DFT results

According to RPBE//r²SCAN+rVV10, the etch step (*O)2SiF2 + HF(g) + NH3(g) → (*O)SiF3 + *OH + NH3(g) (HF breaking the Si-O back bond, with NH3 as the proton's relay) on OH-terminated a-SiO2, 4.1 OH/nm² (initial bond lengths at one Si site: Si–F 1.58 and 1.58 Å, Si–O 1.59 and 1.61 Å, cell area 1.45 nm²) (remark: r2SCAN+rVV10 missed its lab check on barriers; a barrierless path may exist; a higher saddle may lie on the way; one patch of a glass that a learned potential made; one site of one small amorphous model; the product is barely a minimum; the reference surface relaxed to a lower form; the saddle covers only a later part of the step; the saddle covers only part of the step; the surface is metastable, as it has a lower form) has an Ea,rev (from the adsorbed products) of 0.11 eV.